formula; space group; functional; remark; formation energy [eV/atom]
YSc2BN4; I-4m2, No. 119; DFT-PBEsol; -; -0.96
scandium gallium aluminum oxide Sc2GaAlO6; Cm, No. 8; DFT-PBEsol; -; -2.97
magnesium tin sulfide MgSnS2; P4/mmm, No. 123; revPBE; -; -0.75
In3SbSe3Te3; Pm, No. 6; PBE+rVV10L; doubtful: it includes the strain energy of another functional's geometry; -0.30